Computed values

Crystal, System, Theory, Remark, Result
cyclo[C(CHC)CH(O)CHCHCHCH]* on Ru(10-15), -, rev-vdW-DF2, this method missed its lab check, "ΔE_f (vs. CH4(g), H2O(g), H2(g)) 6.16 eV"
SiH3SiHSiH3 adsorbed on Si-terminated IrSi(011) (axes b < a < c), -, RPBE//rev-vdW-DF2, "the same calculation in rev-vdW-DF2 missed its lab check; an adsorbate has partly split; some starts fell apart, so it may be short-lived", ΔE_form (ref. SiH4(g) and H2(g)) -1.03 eV
"RuO adsorbate on RuAl(100), Al-terminated", -, RPBE//rev-vdW-DF2, the same calculation in rev-vdW-DF2 missed its lab check, "formation energy relative to Ru(s), H2O(g) and H2(g) 0.85 eV"
SiHF adsorbed on Si-terminated C54 TiSi2(111) with 17.6 × 10¹⁴ atoms/cm² of predeposited Si, 1.36 nm² cell, optB88-vdW//rev-vdW-DF2, the same calculation in rev-vdW-DF2 missed its lab check on clean surfaces; the surface itself rearranges; the layer rearranges into a lower form than its reference; the layer has a lower arrangement that the search missed; the search may have missed a lower arrangement of the layer, "ΔE_f (vs. HF(g), SiH4(g), H2(g)) -2.16 eV; change in adsorption energy relative to the clean surface (positive = weaker binding) -0.60 eV"
MoONCl/β-Mo2N(001) (mixed Mo/N termination), -, r2SCAN+rVV10//rev-vdW-DF2, the same calculation in rev-vdW-DF2 missed its lab check, "reaction energy of formation from solid molybdenum and the gases HCl, NH3, H2O and H2 -2.77 eV"
nitrogen substituting for oxygen in amorphous InGaZnO4 generated with a cooling rate of 270 K/ps, "at an O site originally bonded to Ga at 1.82 Å, In at 2.14 Å, In at 2.32 Å, Fermi level at the conduction band minimum, against ½N2 and ½O2", HSE06 (relaxed in HSE06), "a learned potential made the glass; not checked against measurements, and a related check on crystals missed; one site in one model", ΔE_f (charge +1) 4.80 eV; ΔE_f (charge 0) 4.54 eV; ΔE_f (charge -1) 3.54 eV
F interstitial in amorphous Ga-Zn-O (Ga:Zn = 1:1), "at a site where it rests at charge -1 as a fluoride ion, with F bonded to Zn at 1.97 Å, Ga at 2.05 Å, Zn at 2.43 Å, Fermi level at the conduction band minimum, against ½F2", DFT-HSE06, a learned potential made the glass; not checked against measurements; one site in one model, ΔE_f (charge -1) -3.55 eV
self-localized holes in the peroxide configuration (q = +2) in an amorphous In-Zn-O network with 2 In to every 1 Zn, "on atoms within a few Å of an O site at the top of the valence band, originally bonded to Zn at 1.90 Å, Zn at 1.91 Å, Zn at 1.98 Å, Zn at 2.11 Å, Fermi level at the conduction band minimum, against the perfect film", DD-PBE0, "a learned potential made the glass; not checked against measurements, and a related check on crystals missed; one site in one model", ΔE_f (charge +2) 3.12 eV
cyclo[C(CH2CH3)(SiI)CHCHCHCH]* on Ru/Si-terminated CsCl-type RuSi(110), -, RPBE//rev-vdW-DF2, the same calculation in rev-vdW-DF2 missed its lab check, "reaction energy of formation from gaseous CH4, SiH4, HI and H2 7.41 eV"
Si-terminated MoSi2(10-11) slab (hexagonal bulk structure) with SiBrI adsorbed, -, rev-vdW-DF2, "this method missed its lab check; the surface itself rearranges; some starts fell apart, so it may be short-lived", "reaction energy of formation from gaseous HBr, SiH4, HI and H2 -2.78 eV"
PCH3 adsorbed on Al-terminated θ-CuAl2(001), -, rev-vdW-DF2, this method missed its lab check, "ΔE_f (vs. CH4(g), PH3(g), H2(g)) -0.82 eV"
interstitial H near the interface of SiO2 on the polar faces of GaN, "2.4 Å into the amorphous SiO2 from interface 2, the N face, (000-1), of GaN against SiO2, bonded to 1 O at charge +1, bonded to 1 Ga at charge -1, Fermi level at the VBM of GaN, against H2 molecules", DFT-r2SCAN, one site in one model; its depth differs with its charge; not checked against measurements, "ΔE_f, charge state -1 2.98 eV"
CF3C(O)CC(O)CF(O)O on Cu(111), -, r2SCAN+rVV10//rev-vdW-DF2, the same calculation in rev-vdW-DF2 missed its lab check, "reaction energy of formation from gaseous H2O, CH4, HF and H2 11.09 eV"
one Cl atom replacing one O atom in amorphous In-Ga-Zn oxide (In:Ga:Zn atomic ratio 2:3:1), "mean over sites, Fermi level at the conduction band minimum, against ½Cl2 and ½O2", HSE06 (relaxed in HSE06), "a learned potential made the glass; not checked against measurements; some of its traps are shallow in r2SCAN, and may ionise in a larger cell", ΔE_f (charge -1) 3.17 eV
interstitial H near the interface of Si3N4 on the polar faces of Al0.25Ga0.75N, "5.8 Å into the Al0.25Ga0.75N from interface 2, the N face, (000-1), of Al0.25Ga0.75N against Si3N4, bonded to 1 N at charge +1, bonded to 3 Al at charge -1, Fermi level at the VBM of Al0.25Ga0.75N, against H2 molecules", HISS, one site in one model; its depth differs with its charge; not checked against measurements, "ΔE_f, charge state -1 5.24 eV"
(CH3)3CN adsorbed on Mo(110) with an O precoverage of 10.7 nm⁻², 1.12 nm² cell, RPBE//rev-vdW-DF2, the same calculation in rev-vdW-DF2 missed its lab check on clean surfaces; the layer has a lower arrangement that the search missed, "ΔE_f (vs. CH4(g), NH3(g), H2(g)) 2.83 eV; change in adsorption energy relative to the clean surface (positive = weaker binding) 0.32 eV"
SiHCl adsorbed on the (010) surface of NiSi with mixed Ni/Si termination (lattice parameters b < a < c), -, rev-vdW-DF2, this method missed its lab check, "ΔE_f (vs. SiH4(g), HCl(g), H2(g)) -2.00 eV"
CH3C(CH3)NC(CH3)N/NiAl(110) with mixed Al/Ni termination, -, r2SCAN+rVV10//rev-vdW-DF2, the same calculation in rev-vdW-DF2 missed its lab check, "ΔE_f (vs. CH4(g), NH3(g), H2(g)) 4.96 eV"
CH3N(CH)CH2 on Ir(111), -, optB88-vdW//rev-vdW-DF2, the same calculation in rev-vdW-DF2 missed its lab check, "ΔE_f (vs. CH4(g), NH3(g), H2(g)) 2.08 eV"
CH3NCH/CoAl(110) with mixed Al/Co termination, -, r2SCAN+rVV10//rev-vdW-DF2, the same calculation in rev-vdW-DF2 missed its lab check; the slab's lower magnetic state isn't used, "ΔE_f (vs. CH4(g), NH3(g), H2(g)) 1.44 eV"
F occupying the oxygen site in a-Ga2O3, "at an O site originally bonded to Ga at 1.86 Å, Ga at 1.94 Å, Ga at 2.05 Å, Ga at 2.08 Å, Fermi level at the conduction band minimum, against ½F2 and ½O2", HSE06 (relaxed in HSE06), "a learned potential made the glass; not checked against measurements; one site in one model; the ion has left its site, so it's more like an interstitial near a neutral vacancy", ΔE_f (charge -1) 0.39 eV
one added water molecule (whole or as two hydroxyls) in amorphous In-Ga oxide (In:Ga = 1:1), "at a site beside a void where it rests at charge 0 as two hydroxyls, with O bonded to In at 2.16 Å, In at 2.31 Å, In at 2.50 Å, and O bonded to Ga at 1.95 Å, In at 2.35 Å, In at 2.38 Å, Fermi level at the conduction band minimum, against water vapour", HSE06 (relaxed in HSE06), "a learned potential made the glass; not checked against measurements, and a related check on crystals missed; without dispersion; one site in one model", ΔE_f (charge 0) -0.70 eV
Hf(NH3)CpCl2 adsorbed on Hf/N-terminated HfN(100), -, r2SCAN+rVV10//rev-vdW-DF2, "the same calculation in rev-vdW-DF2 missed its lab check; the program warned about an electronic state; some starts fell apart, so it may be short-lived", "reaction energy of formation from solid hafnium and the gases CH4, HCl, NH3 and H2 -1.02 eV"
AlH2/RhAl(110) with mixed Al/Rh termination, -, RPBE//rev-vdW-DF2, the same calculation in rev-vdW-DF2 missed its lab check, formation energy relative to Al(s) and H2(g) -1.17 eV
one N atom replacing one O atom in amorphous In-Ga-Zn oxide (In:Ga:Zn atomic ratio 1:4:1), "at an O site originally bonded to Ga at 1.81 Å, Ga at 1.91 Å, In at 2.12 Å, Fermi level at the conduction band minimum, against ½N2 and ½O2", DFT-HSE06, "a learned potential made the glass; not checked against measurements, and a related check on crystals missed; a single hole may be bound too weakly; one site in one model", ΔE_f (charge 0) 4.65 eV
a vacancy of W in amorphous WSi2, mean over sites, RPBE on r2SCAN geometries, not checked against measurements; a learned potential made the glass; sites were chosen for an easy hop of the host's atom, vacancy formation energy relative to bulk W 1.23 eV
AlHCl/Al3Sc(111) with mixed Al/Sc termination, -, optB88-vdW//rev-vdW-DF2, the same calculation in rev-vdW-DF2 missed its lab check, formation energy relative to Al(s) and HCl(g) -2.10 eV
interstitial O in amorphous In-Ga oxide (In:Ga = 1:2), "at a site where it rests at charge 0 as a peroxide ion, with O bonded to Ga at 1.90 Å, Ga at 1.97 Å, and O bonded to In at 2.15 Å, In at 2.26 Å, Fermi level at the conduction band minimum, against ½O2", DD-PBE0, "a learned potential made the glass; not checked against measurements, and a related check on crystals missed; a single hole may be bound too weakly; one site in one model", ΔE_f (charge -1) -0.17 eV
interstitial O in amorphous In-Ga-Zn oxide (In:Ga:Zn = 4:2:3), "at a site where it rests at charge 0 as a peroxide ion, with O bonded to In at 2.12 Å, In at 2.20 Å, In at 2.55 Å, and O bonded to Zn at 1.94 Å, In at 2.18 Å, Ga at 2.23 Å, Fermi level at the conduction band minimum, against ½O2", DFT-HSE06, "a learned potential made the glass; not checked against measurements, and a related check on crystals missed; a single hole may be bound too weakly; one site in one model; includes a lasting rearrangement of the glass", ΔE_f (charge -1) 0.49 eV
TaNBr adsorbate on an ε-TaN(10-11) slab with N termination, -, RPBE//rev-vdW-DF2, the same calculation in rev-vdW-DF2 missed its lab check, "reaction energy to form it from solid tantalum and gaseous HBr, NH3 and H2 -2.40 eV"
CH3C(O)O adsorbed on Co(0001), -, r2SCAN+rVV10//rev-vdW-DF2, the same calculation in rev-vdW-DF2 missed its lab check, "ΔE_f (vs. CH4(g), H2O(g), H2(g)) 1.50 eV"
cyclo[CH(O)CHCH2CH2CHCH]* on Rh(211), -, optB88-vdW//rev-vdW-DF2, the same calculation in rev-vdW-DF2 missed its lab check, "ΔE_f (vs. H2O(g), CH4(g), H2(g)) 5.06 eV"